Relaxed structures from a DFT study of HCO adsorbed on Mo(321) precovered with 1.2 C6H6 per nm²

They can include metastable forms and reference structures, such as a clean host or a free molecule. Learned potentials proposed many of the starting structures, and made any amorphous part.

A slab (C13H13Mo99O), relaxed in rev-vdW-DF2 with the first 45 atoms held:
126
Lattice="13.6343 0 0 -5.9991 12.2436 0 0 0 25" pbc="T T F"
Mo 0 0 6
Mo 2.363 1.36 6
Mo 4.727 2.721 6
Mo 7.09 4.081 6
Mo 9.453 5.442 6
Mo -1.818 6.802 6
Mo 0.545 8.162 6
Mo 2.909 9.523 6
Mo 5.272 10.883 6
Mo 9.271 0.291 6.841
Mo 11.635 1.652 6.841
Mo 0.364 3.012 6.841
Mo 2.727 4.373 6.841
Mo 5.09 5.733 6.841
Mo 7.453 7.093 6.841
Mo -3.818 8.454 6.841
Mo -1.454 9.814 6.841
Mo 0.909 11.175 6.841
Mo 4.908 0.583 7.683
Mo 7.272 1.943 7.683
Mo 9.635 3.304 7.683
Mo -1.636 4.664 7.683
Mo 0.727 6.025 7.683
Mo 3.09 7.385 7.683
Mo 5.454 8.745 7.683
Mo 7.817 10.106 7.683
Mo -3.454 11.466 7.683
Mo 0.545 0.875 8.525
Mo 2.909 2.235 8.525
Mo 5.272 3.595 8.525
Mo 7.635 4.956 8.525
Mo 9.998 6.316 8.525
Mo -1.272 7.677 8.525
Mo 1.091 9.037 8.525
Mo 3.454 10.397 8.525
Mo 5.817 11.758 8.525
Mo 9.817 1.166 9.366
Mo 12.18 2.526 9.366
Mo 0.909 3.887 9.366
Mo 3.272 5.247 9.366
Mo 5.636 6.608 9.366
Mo 7.999 7.968 9.366
Mo -3.272 9.328 9.366
Mo -0.909 10.689 9.366
Mo 1.454 12.049 9.366
Mo 3.095 0.109 10.21
Mo 5.46 1.474 10.204
Mo 7.824 2.825 10.22
Mo 10.18 4.185 10.214
Mo -1.093 5.557 10.214
Mo 1.271 6.925 10.219
Mo 3.641 8.282 10.224
Mo 6.012 9.641 10.208
Mo -5.264 10.995 10.222
Mo 5.848 4.491 11.036
Mo 8.205 5.848 11.041
Mo -3.099 7.192 11.029
Mo 12.39 0.418 11.069
Mo 1.116 1.782 11.062
Mo 3.486 3.14 11.064
Mo -0.719 8.577 11.091
Mo 1.651 9.938 11.07
Mo 4.019 11.303 11.086
Mo 8.003 0.7 11.871
Mo 10.384 2.077 11.917
Mo -0.877 3.433 11.898
Mo 1.472 4.8 11.898
Mo 3.816 6.129 11.868
Mo 6.201 7.492 11.871
Mo 8.565 8.848 11.931
Mo -2.727 10.235 11.912
Mo -0.337 11.58 11.883
Mo 3.674 1.013 12.742
Mo 4.201 9.114 12.729
Mo 6.032 2.381 12.75
Mo 8.377 3.698 12.757
Mo 10.724 5.075 12.777
Mo -0.538 6.428 12.759
Mo 1.831 7.794 12.771
Mo 6.578 10.516 12.784
Mo -4.687 11.852 12.803
Mo 12.905 1.248 13.476
Mo 1.606 2.596 13.487
Mo 3.952 3.969 13.459
Mo 6.349 5.422 13.521
Mo -2.544 7.986 13.522
Mo -0.266 9.441 13.513
Mo 4.56 12.156 13.536
Mo 8.704 6.663 13.632
Mo 2.171 10.798 13.605
Mo 10.958 2.924 14.22
Mo -0.346 4.239 14.221
Mo 2.028 5.619 14.224
Mo 6.127 0.225 14.272
Mo 8.545 1.57 14.278
Mo 4.367 6.9 14.286
Mo 6.697 8.485 14.275
Mo -4.539 9.697 14.321
Mo -2.112 11.151 14.279
C -1.971 9.033 15.269
C 3.791 11.157 15.621
C 7.489 5.622 15.651
H 4.69 10.535 15.663
H 7.781 4.587 15.842
C 6.049 5.922 15.831
O -2.947 9.966 15.762
C 2.528 10.478 15.813
C 8.503 6.628 15.89
C 9.917 0.313 16
H 2.515 9.412 16.045
C 1.36 11.27 16.031
H -1.31 8.708 16.096
H 9.494 6.3 16.22
C 5.687 7.319 16.192
C 8.085 7.986 16.218
C 7.45 0.473 16.255
H 10.902 0.666 16.319
H 5.491 5.123 16.33
C 8.77 1.067 16.417
H 0.47 10.747 16.392
C 6.718 8.276 16.509
H 8.844 8.66 16.638
H 4.722 7.479 16.707
H 6.638 0.948 16.82
H 6.46 9.205 17.023
H 8.899 1.931 17.072

A slab (C13H13Mo99O), relaxed in rev-vdW-DF2 with the first 45 atoms held:
126
Lattice="13.6343 0 0 -5.9991 12.2436 0 0 0 25" pbc="T T F"
Mo 0 0 6
Mo 2.363 1.36 6
Mo 4.727 2.721 6
Mo 7.09 4.081 6
Mo 9.453 5.442 6
Mo -1.818 6.802 6
Mo 0.545 8.162 6
Mo 2.909 9.523 6
Mo 5.272 10.883 6
Mo 9.271 0.291 6.841
Mo 11.635 1.652 6.841
Mo 0.364 3.012 6.841
Mo 2.727 4.373 6.841
Mo 5.09 5.733 6.841
Mo 7.453 7.093 6.841
Mo -3.818 8.454 6.841
Mo -1.454 9.814 6.841
Mo 0.909 11.175 6.841
Mo 4.908 0.583 7.683
Mo 7.272 1.943 7.683
Mo 9.635 3.304 7.683
Mo -1.636 4.664 7.683
Mo 0.727 6.025 7.683
Mo 3.09 7.385 7.683
Mo 5.454 8.745 7.683
Mo 7.817 10.106 7.683
Mo -3.454 11.466 7.683
Mo 0.545 0.875 8.525
Mo 2.909 2.235 8.525
Mo 5.272 3.595 8.525
Mo 7.635 4.956 8.525
Mo 9.998 6.316 8.525
Mo -1.272 7.677 8.525
Mo 1.091 9.037 8.525
Mo 3.454 10.397 8.525
Mo 5.817 11.758 8.525
Mo 9.817 1.166 9.366
Mo 12.18 2.526 9.366
Mo 0.909 3.887 9.366
Mo 3.272 5.247 9.366
Mo 5.636 6.608 9.366
Mo 7.999 7.968 9.366
Mo -3.272 9.328 9.366
Mo -0.909 10.689 9.366
Mo 1.454 12.049 9.366
Mo 3.095 0.111 10.228
Mo 5.454 1.47 10.222
Mo 7.823 2.839 10.2
Mo 10.18 4.198 10.205
Mo -1.089 5.543 10.215
Mo 1.28 6.906 10.208
Mo 3.64 8.28 10.208
Mo 6.001 9.638 10.226
Mo -5.269 11.001 10.219
Mo 12.38 0.415 11.047
Mo 3.469 3.13 11.039
Mo 5.833 4.491 11.035
Mo -0.712 8.552 11.006
Mo 1.106 1.77 11.091
Mo 8.195 5.863 11.083
Mo -3.06 7.221 11.063
Mo 1.656 9.936 11.086
Mo 4.018 11.296 11.052
Mo 8.011 0.699 11.87
Mo 10.379 2.05 11.871
Mo -0.901 3.422 11.927
Mo 1.464 4.772 11.876
Mo 3.841 6.132 11.874
Mo 6.19 7.511 11.928
Mo 8.572 8.886 11.904
Mo -2.696 10.212 11.898
Mo -0.358 11.588 11.917
Mo 6.043 2.361 12.721
Mo 1.835 7.774 12.746
Mo 3.662 0.99 12.781
Mo 8.353 3.714 12.764
Mo 10.735 5.086 12.773
Mo -0.498 6.41 12.775
Mo 4.185 9.207 12.774
Mo 6.571 10.498 12.767
Mo -4.706 11.871 12.791
Mo 1.629 2.641 13.458
Mo 4.004 4.066 13.543
Mo 8.716 6.716 13.478
Mo -2.56 8.054 13.473
Mo -0.191 9.307 13.511
Mo 2.1 10.82 13.53
Mo 4.529 12.238 13.539
Mo 12.884 1.21 13.626
Mo 6.35 5.288 13.629
Mo 4.307 7.158 14.244
Mo 6.776 8.327 14.24
Mo 6.273 0.229 14.279
Mo 8.544 1.51 14.315
Mo 10.83 3.062 14.25
Mo -0.301 4.238 14.256
Mo 2.043 5.57 14.318
Mo -4.496 9.722 14.251
Mo -2.229 11.027 14.291
C 0.34 10.383 15.262
C 11.726 0.273 15.65
C 5.194 4.344 15.646
O -0.67 11.299 15.722
C 10.282 0.587 15.846
C 12.745 1.281 15.866
H 5.488 3.315 15.87
C 3.751 4.651 15.854
C 6.215 5.354 15.864
H 6.017 11.487 15.874
C 12.323 2.664 16.102
C 5.792 6.732 16.117
H 0.972 10.066 16.11
H 0.085 0.96 16.247
C 9.935 1.974 16.234
H 7.192 5.034 16.239
C 3.401 6.047 16.215
H 3.725 12.032 16.349
H 3.205 3.858 16.375
C 10.967 2.949 16.471
H -0.532 3.363 16.475
C 4.435 7.02 16.467
H 6.569 7.43 16.489
H 2.448 6.218 16.743
H 8.985 2.138 16.768
H 10.717 3.905 16.937
H 4.18 7.973 16.935

A slab (C13H13Mo99O), relaxed in rev-vdW-DF2 with the first 45 atoms held:
126
Lattice="13.6343 0 0 -5.9991 12.2436 0 0 0 25" pbc="T T F"
Mo 0 0 6
Mo 2.363 1.36 6
Mo 4.727 2.721 6
Mo 7.09 4.081 6
Mo 9.453 5.442 6
Mo -1.818 6.802 6
Mo 0.545 8.162 6
Mo 2.909 9.523 6
Mo 5.272 10.883 6
Mo 9.271 0.291 6.841
Mo 11.635 1.652 6.841
Mo 0.364 3.012 6.841
Mo 2.727 4.373 6.841
Mo 5.09 5.733 6.841
Mo 7.453 7.093 6.841
Mo -3.818 8.454 6.841
Mo -1.454 9.814 6.841
Mo 0.909 11.175 6.841
Mo 4.908 0.583 7.683
Mo 7.272 1.943 7.683
Mo 9.635 3.304 7.683
Mo -1.636 4.664 7.683
Mo 0.727 6.025 7.683
Mo 3.09 7.385 7.683
Mo 5.454 8.745 7.683
Mo 7.817 10.106 7.683
Mo -3.454 11.466 7.683
Mo 0.545 0.875 8.525
Mo 2.909 2.235 8.525
Mo 5.272 3.595 8.525
Mo 7.635 4.956 8.525
Mo 9.998 6.316 8.525
Mo -1.272 7.677 8.525
Mo 1.091 9.037 8.525
Mo 3.454 10.397 8.525
Mo 5.817 11.758 8.525
Mo 9.817 1.166 9.366
Mo 12.18 2.526 9.366
Mo 0.909 3.887 9.366
Mo 3.272 5.247 9.366
Mo 5.636 6.608 9.366
Mo 7.999 7.968 9.366
Mo -3.272 9.328 9.366
Mo -0.909 10.689 9.366
Mo 1.454 12.049 9.366
Mo 3.096 0.108 10.211
Mo 5.458 1.475 10.209
Mo 7.818 2.836 10.22
Mo 10.176 4.2 10.212
Mo -1.087 5.551 10.23
Mo 1.275 6.912 10.224
Mo 3.64 8.276 10.206
Mo 5.998 9.641 10.206
Mo -5.271 10.995 10.217
Mo 1.119 1.767 11.038
Mo 5.844 4.493 11.045
Mo 8.199 5.857 11.042
Mo -0.712 8.568 11.037
Mo 1.651 9.928 11.039
Mo 12.39 0.418 11.064
Mo 3.486 3.134 11.073
Mo -3.078 7.215 11.09
Mo 4.013 11.296 11.085
Mo 8.007 0.704 11.926
Mo 10.379 2.077 11.895
Mo -0.902 3.406 11.883
Mo 1.457 4.777 11.92
Mo 3.832 6.135 11.867
Mo 6.197 7.492 11.869
Mo 8.55 8.876 11.927
Mo -2.72 10.219 11.879
Mo -0.339 11.568 11.872
Mo 1.86 7.78 12.737
Mo 3.658 0.977 12.757
Mo 6.02 2.388 12.769
Mo 8.396 3.694 12.759
Mo 10.742 5.074 12.784
Mo -0.532 6.433 12.774
Mo 4.167 9.14 12.768
Mo 6.554 10.529 12.776
Mo -4.676 11.87 12.78
Mo 12.876 1.262 13.46
Mo 1.613 2.595 13.527
Mo 3.986 4.005 13.482
Mo 6.363 5.428 13.535
Mo -2.559 8.088 13.455
Mo -0.182 9.5 13.536
Mo 4.534 12.151 13.479
Mo 8.703 6.658 13.621
Mo 2.166 10.718 13.633
Mo 6.135 0.336 14.246
Mo 8.599 1.516 14.241
Mo 6.65 8.502 14.247
Mo 10.945 2.924 14.258
Mo -0.479 4.205 14.33
Mo 2.106 5.608 14.27
Mo 4.37 6.912 14.32
Mo -4.485 9.691 14.258
Mo -2.138 11.016 14.324
C 1.57 3.649 15.377
C 7.552 5.709 15.643
C 1.005 9.736 15.642
O 0.899 4.798 15.823
C 6.108 6.017 15.846
H 7.847 4.68 15.865
C 8.571 6.719 15.86
H 1.281 8.7 15.853
C -0.431 10.067 15.851
C 2.044 10.727 15.862
C 8.145 8.101 16.097
C 1.643 12.111 16.11
H 2.003 3.077 16.218
H 9.546 6.398 16.24
C 5.759 7.406 16.232
H 3.018 10.39 16.231
C -0.76 11.467 16.215
H 5.558 5.218 16.357
H -0.991 9.279 16.367
C 6.291 0.18 16.462
H 8.432 0.556 16.474
C 6.789 8.382 16.468
H 8.923 8.802 16.47
H 4.808 7.569 16.763
H -1.705 11.651 16.754
H 6.056 1.135 16.938
H 6.537 9.338 16.934

A slab (C13H13Mo99O), relaxed in rev-vdW-DF2 with the first 45 atoms held:
126
Lattice="13.6343 0 0 -5.9991 12.2436 0 0 0 25" pbc="T T F"
Mo 0 0 6
Mo 2.363 1.36 6
Mo 4.727 2.721 6
Mo 7.09 4.081 6
Mo 9.453 5.442 6
Mo -1.818 6.802 6
Mo 0.545 8.162 6
Mo 2.909 9.523 6
Mo 5.272 10.883 6
Mo 9.271 0.291 6.841
Mo 11.635 1.652 6.841
Mo 0.364 3.012 6.841
Mo 2.727 4.373 6.841
Mo 5.09 5.733 6.841
Mo 7.453 7.093 6.841
Mo -3.818 8.454 6.841
Mo -1.454 9.814 6.841
Mo 0.909 11.175 6.841
Mo 4.908 0.583 7.683
Mo 7.272 1.943 7.683
Mo 9.635 3.304 7.683
Mo -1.636 4.664 7.683
Mo 0.727 6.025 7.683
Mo 3.09 7.385 7.683
Mo 5.454 8.745 7.683
Mo 7.817 10.106 7.683
Mo -3.454 11.466 7.683
Mo 0.545 0.875 8.525
Mo 2.909 2.235 8.525
Mo 5.272 3.595 8.525
Mo 7.635 4.956 8.525
Mo 9.998 6.316 8.525
Mo -1.272 7.677 8.525
Mo 1.091 9.037 8.525
Mo 3.454 10.397 8.525
Mo 5.817 11.758 8.525
Mo 9.817 1.166 9.366
Mo 12.18 2.526 9.366
Mo 0.909 3.887 9.366
Mo 3.272 5.247 9.366
Mo 5.636 6.608 9.366
Mo 7.999 7.968 9.366
Mo -3.272 9.328 9.366
Mo -0.909 10.689 9.366
Mo 1.454 12.049 9.366
Mo 3.091 0.108 10.22
Mo 5.456 1.478 10.213
Mo 7.816 2.836 10.212
Mo 10.182 4.184 10.203
Mo -1.09 5.554 10.212
Mo 1.275 6.915 10.216
Mo 3.64 8.28 10.211
Mo 6.007 9.632 10.226
Mo -5.266 10.998 10.228
Mo 12.386 0.408 11.044
Mo 3.471 3.128 11.037
Mo 5.832 4.495 11.036
Mo -3.078 7.196 11.007
Mo 4.027 11.294 11.038
Mo 1.098 1.776 11.091
Mo 8.193 5.851 11.084
Mo -0.719 8.577 11.085
Mo 1.663 9.937 11.077
Mo 8.01 0.691 11.879
Mo 10.381 2.044 11.864
Mo -0.903 3.427 11.925
Mo 1.462 4.778 11.88
Mo 3.832 6.134 11.87
Mo 6.193 7.507 11.928
Mo 8.581 8.854 11.896
Mo -2.707 10.242 11.924
Mo -0.343 11.597 11.89
Mo 6.035 2.334 12.743
Mo 3.665 1.051 12.75
Mo 8.354 3.702 12.759
Mo 10.737 5.082 12.758
Mo -0.501 6.41 12.782
Mo 1.823 7.78 12.772
Mo 4.2 9.189 12.77
Mo 6.601 10.484 12.77
Mo -4.719 11.852 12.805
Mo 1.622 2.65 13.461
Mo 4 4.066 13.535
Mo 8.733 6.712 13.473
Mo -2.551 7.968 13.516
Mo -0.252 9.439 13.541
Mo 2.133 10.787 13.461
Mo 4.547 12.217 13.523
Mo 12.879 1.199 13.639
Mo 6.332 5.283 13.625
Mo 6.194 0.18 14.237
Mo 10.835 3.019 14.241
Mo 4.289 7.14 14.249
Mo 8.557 1.482 14.3
Mo -0.307 4.236 14.259
Mo 2.033 5.581 14.324
Mo 6.794 8.324 14.252
Mo -4.538 9.678 14.31
Mo -2.088 11.132 14.274
C -1.99 9.037 15.271
C 11.714 0.187 15.646
C 5.198 4.314 15.64
O -2.992 9.964 15.74
C 10.277 0.509 15.84
C 3.759 4.629 15.848
C 12.751 1.178 15.867
H 5.485 3.281 15.852
C 6.227 5.315 15.854
H 5.996 11.394 15.851
C 12.343 2.565 16.093
C 5.811 6.699 16.092
H -1.365 8.712 16.12
H 0.086 0.843 16.249
C 9.943 1.908 16.207
H 7.201 4.989 16.23
C 3.417 6.022 16.222
H 3.713 11.963 16.347
H 3.205 3.833 16.358
C 10.989 2.869 16.453
H -0.505 3.257 16.461
C 4.458 6.992 16.461
H 6.595 7.393 16.463
H 8.995 2.086 16.742
H 2.471 6.194 16.763
H 10.752 3.824 16.928
H 4.215 7.943 16.941

A slab (C12H12Mo99), relaxed in rev-vdW-DF2 with the first 45 atoms held:
123
Lattice="13.6343 0 0 -5.9991 12.2436 0 0 0 25" pbc="T T F"
Mo 0 0 6
Mo 2.363 1.36 6
Mo 4.727 2.721 6
Mo 7.09 4.081 6
Mo 9.453 5.442 6
Mo -1.818 6.802 6
Mo 0.545 8.162 6
Mo 2.909 9.523 6
Mo 5.272 10.883 6
Mo 9.271 0.291 6.841
Mo 11.635 1.652 6.841
Mo 0.364 3.012 6.841
Mo 2.727 4.373 6.841
Mo 5.09 5.733 6.841
Mo 7.453 7.093 6.841
Mo -3.818 8.454 6.841
Mo -1.454 9.814 6.841
Mo 0.909 11.175 6.841
Mo 4.908 0.583 7.683
Mo 7.272 1.943 7.683
Mo 9.635 3.304 7.683
Mo -1.636 4.664 7.683
Mo 0.727 6.025 7.683
Mo 3.09 7.385 7.683
Mo 5.454 8.745 7.683
Mo 7.817 10.106 7.683
Mo -3.454 11.466 7.683
Mo 0.545 0.875 8.525
Mo 2.909 2.235 8.525
Mo 5.272 3.595 8.525
Mo 7.635 4.956 8.525
Mo 9.998 6.316 8.525
Mo -1.272 7.677 8.525
Mo 1.091 9.037 8.525
Mo 3.454 10.397 8.525
Mo 5.817 11.758 8.525
Mo 9.817 1.166 9.366
Mo 12.18 2.526 9.366
Mo 0.909 3.887 9.366
Mo 3.272 5.247 9.366
Mo 5.636 6.608 9.366
Mo 7.999 7.968 9.366
Mo -3.272 9.328 9.366
Mo -0.909 10.689 9.366
Mo 1.454 12.049 9.366
Mo 3.091 0.115 10.22
Mo 5.455 1.476 10.223
Mo 7.821 2.837 10.211
Mo 10.183 4.199 10.205
Mo -1.086 5.559 10.217
Mo 1.281 6.909 10.214
Mo 3.645 8.277 10.207
Mo 6.006 9.634 10.224
Mo -5.271 11.004 10.217
Mo 12.382 0.413 11.045
Mo 3.474 3.127 11.042
Mo 5.834 4.491 11.038
Mo 4.029 11.296 11.042
Mo 1.1 1.777 11.093
Mo 8.197 5.858 11.085
Mo -3.058 7.225 11.066
Mo -0.697 8.581 11.069
Mo 1.676 9.939 11.07
Mo 8.009 0.693 11.878
Mo 10.38 2.049 11.868
Mo -0.905 3.43 11.931
Mo 1.462 4.775 11.882
Mo 3.839 6.129 11.875
Mo 6.196 7.504 11.929
Mo 8.577 8.883 11.906
Mo -2.698 10.24 11.907
Mo -0.345 11.591 11.9
Mo 6.035 2.329 12.741
Mo 3.649 1.009 12.767
Mo 8.351 3.706 12.763
Mo 10.737 5.087 12.774
Mo -0.493 6.409 12.796
Mo 1.845 7.772 12.762
Mo 4.203 9.193 12.769
Mo 6.574 10.497 12.763
Mo -4.733 11.883 12.784
Mo 1.625 2.652 13.458
Mo 4.005 4.059 13.539
Mo 8.735 6.707 13.487
Mo -2.559 8.038 13.484
Mo -0.218 9.385 13.481
Mo 2.136 10.778 13.466
Mo 4.543 12.231 13.534
Mo 12.882 1.212 13.633
Mo 6.351 5.281 13.627
Mo 6.208 0.157 14.218
Mo 10.822 3.046 14.248
Mo 6.788 8.317 14.247
Mo -4.515 9.699 14.231
Mo -2.178 11.044 14.218
Mo 8.557 1.474 14.304
Mo -0.311 4.243 14.266
Mo 2.043 5.577 14.325
Mo 4.307 7.148 14.25
C 5.207 4.331 15.641
C 11.727 0.245 15.651
C 10.28 0.537 15.846
C 12.738 1.261 15.871
H 5.501 3.301 15.861
C 3.765 4.637 15.851
C 6.229 5.34 15.859
H 6.03 11.46 15.867
C 12.304 2.639 16.11
C 5.805 6.721 16.107
H 0.082 0.947 16.247
C 9.919 1.93 16.214
H 7.204 5.02 16.239
C 3.416 6.03 16.222
H 3.217 3.841 16.366
H 3.737 11.982 16.361
C 10.944 2.912 16.466
H -0.559 3.344 16.488
C 4.449 7.005 16.468
H 6.584 7.419 16.479
H 8.963 2.089 16.741
H 2.464 6.199 16.753
H 10.681 3.866 16.928
H 4.195 7.957 16.937
